Computed values

With r2SCAN, we obtain for TiSi2O6 in Pbcn a formation energy of -3.09 eV per atom.
Calculations on NaSr₃GaSb₂Te₂ in P2₁/c, #14 with r2SCAN+rVV10 yield a formation energy of -1.28 eV per atom.